Calculated properties

A (10-10)-oriented surface of Ga3Ge2Mg3Pt (P-62m, No. 189) (slab thickness = 11.7 Å) was studied in DFT (PBEsol), where its density of states N(E) averaged over approximately EF ± 0.2 eV equals 0.302 states/eV per atom.